First-principles data

Task: estimate the r2SCAN-D4 result for SiF2BrI.
Answer: U_latt 46.5 kJ mol⁻¹, V_m 80.9 cm³/mol and ρ_calc 3.37 g/cm3

Task: estimate the r2SCAN+rVV10 result for the (110) surface of Cs2YbI2Cl2 [I4/mmm].
Answer: surface energy per unit area 0.41 J m-2

Task: estimate the DFT-r2SCAN result for the neptunium palladium arsenide NpPd2As2 [#139].
Answer: cell volume per atom 18.9 Å³/atom

Q: What does DFT-HSE06 give for PbSiTeO6 [#149]?
A: The calculated band-gap energy is 3.78 eV.

Q: What does r2SCAN+rVV10 give for Cs2S2O3·H2O [#12]?
A: The net magnetization is 0.00 μB per atom.

Task: estimate the r2SCAN+rVV10 result for Hf6CBr12 [R-3].
Answer: crystal density 7.00 g/cm3, energy above the convex hull of competing phases 74 meV atom⁻¹ and cohesive energy (E_coh) 4.87 eV/atom

Task: estimate the r2SCAN+rVV10 result for LiCu4Cl5 [I-4].
Answer: crystal density 3.82 g/cm3, energy above the convex hull of competing phases 51 meV atom⁻¹ and cohesive energy (E_coh) 3.35 eV/atom

Task: estimate the r2SCAN+rVV10 result for CuCs2HSe2 [#12].
Answer: heat of formation -0.84 eV/atom

Task: estimate the VASP (PBE) result for NV⁻ in 3C-SiC with side Sn and back Sn at (0, +1, −1)% strain.
Answer: spin-Hamiltonian parameter D 1730 MHz, ¹³C isotropic hyperfine constant a at the C1 site 113 MHz and anisotropic hyperfine constant b of ¹³C at C1 16.5 MHz

Task: estimate the DFT-r2SCAN result for EuSiF [#166].
Answer: cell volume per atom 19.0 Å³/atom

Task: estimate the the learned potential PET-MAD, at its own relaxed structure and not DFT's result for the rubidium sodium barium hydride RbNa2BaH5 [#123].
Answer: equilibrium volume predicted by a machine-learned interatomic potential 17.54 Å³/atom, MLFF-predicted E_form after MLFF relaxation -0.358 eV/atom and formation energy with respect to competing phases, with relaxations and energies from the same ML interatomic potential 45 meV atom⁻¹

Q: What does LDA against the same structure give for BaNiSi [Pnma] (compare: structure)?
A: The LDA energy relative to the lower-energy structure reported for its trial is 8 meV atom⁻¹.